Computed values

Compound & Symmetry & System & Method & Remark & Result \\
\hline
Mo3W & C2/m, monoclinic & Immm ordered phase & PBEsol & - & density of states within about 0.4 eV of the Fermi level 0.607 states/eV per atom; energy relative to the P2/m order -2.247 meV/atom \\
VTaN2 & P-6m2, hexagonal & P-6m2 configuration, 100% heteroatomic pairs & optB88-vdW & - & density of states within about 0.4 eV of the Fermi level 0.597 states/eV per atom; energy relative to the P3m1 order -10.31 meV/atom \\
TaSiC2 & P3m1, trigonal & +2.25% [0001] uniaxial strain, lateral dimensions fixed & PBE & - & density of states within about 0.4 eV of the Fermi level 0.368 states/eV per atom; energy relative to the unstrained cell 6.856 meV/atom; uniaxial stress, positive in tension 7.758 GPa \\
AlB2-type WB2 & - & - & PBEsol & - & density of states within about 0.4 eV of the Fermi level 0.437 states/eV per atom \\
Ge2Si4C & Cm, monoclinic & (010) plane strained biaxially by -1% & GFN1-xTB (tight binding) & - & density of states within about 0.4 eV of the Fermi level 0.099 states/eV per atom \\
FeCuSeTe & Pmm2, orthorhombic & (001) plane strained biaxially by -0.8% & rev-vdW-DF2 & doubtful & density of states within about 0.4 eV of the Fermi level 0.431 states/eV per atom \\
Mo3WTe8 & Pm, monoclinic & (001) plane strained biaxially by +1% & r²SCAN+rVV10 & - & density of states within about 0.4 eV of the Fermi level 0.312 states/eV per atom \\
cubic perovskite CuRbF3 & - & - & LDA (VWN) & - & density of states within about 0.4 eV of the Fermi level 0.345 states/eV per atom \\
Ga3SbB2N6 & P3m1, trigonal & with the lattice vectors of Ga3AlB2N6 & rev-vdW-DF2 & - & density of states within about 0.4 eV of the Fermi level 0.264 states/eV per atom \\
W2Nb2Se7Te & Cm, monoclinic & +3% equibiaxial strain in (100), other strain components zero & GFN1-xTB (tight binding) & - & density of states within about 0.4 eV of the Fermi level 0.561 states/eV per atom; energy relative to the unstrained cell 13.24 meV/atom; mean in-plane stress, positive in tension 3.465 GPa \\
thiospinel Ni2CuS4 & - & - & r2SCAN & - & density of states within about 0.4 eV of the Fermi level 0.553 states/eV per atom \\
Nb2S3Te & Imm2, orthorhombic & - & r²SCAN+rVV10 & - & density of states within about 0.4 eV of the Fermi level 0.647 states/eV per atom \\
FeTiH2 & Cmmm, orthorhombic & - & r2SCAN & - & density of states within about 0.4 eV of the Fermi level 0.407 states/eV per atom; largest spin moment on one atom 1.914 μB \\
VTiW2O8 & Pmmm, orthorhombic & (001) plane strained biaxially by -1.5% & PW91 & doubtful & density of states within about 0.4 eV of the Fermi level 0.577 states/eV per atom \\
RuCu3Al8 & C222 & - & PBE & - & density of states within about 0.4 eV of the Fermi level 0.396 states/eV per atom \\
Fe2OSe & Cmmm, orthorhombic & (001) plane strained biaxially by +1% & PBEsol & - & density of states within about 0.4 eV of the Fermi level 1.051 states/eV per atom; largest spin moment on one atom 2.585 μB; energy relative to the unstrained cell 1.552 meV/atom; mean in-plane stress, positive in tension 1.685 GPa \\
TiVSi2 & Pmm2 & -1.2% biaxial strain in the (010) plane & PBE & - & density of states within about 0.4 eV of the Fermi level 0.698 states/eV per atom; energy relative to the unstrained cell 2.070 meV/atom; mean in-plane stress, positive in tension -1.953 GPa \\
AgInO & P-42m, tetragonal & - & optB88-vdW & - & density of states within about 0.4 eV of the Fermi level 0.206 states/eV per atom \\
MgCu2O4 & Fd-3m & - & PBE & - & density of states within about 0.4 eV of the Fermi level 0.390 states/eV per atom; spin polarisation near the Fermi level 2.86 %; largest spin moment on one atom 0.877 μB \\
AlW2Hf2C3 & P-3m1, trigonal & (0001) plane strained biaxially by -1.5% & r2SCAN & - & density of states within about 0.4 eV of the Fermi level 0.320 states/eV per atom; energy relative to the unstrained cell 8.652 meV/atom; mean in-plane stress, positive in tension -7.235 GPa \\
VO2 & I4/mmm, tetragonal & (100) plane strained biaxially by -0.5% & PBEsol & - & density of states within about 0.4 eV of the Fermi level 0.512 states/eV per atom; spin polarisation near the Fermi level 44.17 %; largest spin moment on one atom 0.707 μB; energy relative to the unstrained cell 0.152 meV/atom; mean in-plane stress, positive in tension -0.166 GPa \\
4H-RuBaO3 & P63/mmc, hexagonal & (0001) plane strained biaxially by +3% & PBE & doubtful & density of states within about 0.4 eV of the Fermi level 0.628 states/eV per atom \\
V3O4 & Fd-3m, cubic & - & optB86b-vdW & not the ground state & density of states within about 0.4 eV of the Fermi level 0.804 states/eV per atom; spin polarisation near the Fermi level 25.33 %; largest spin moment on one atom 1.688 μB \\
TaNb3O8 & C222, orthorhombic & - & revPBE & doubtful & density of states within about 0.4 eV of the Fermi level 0.211 states/eV per atom \\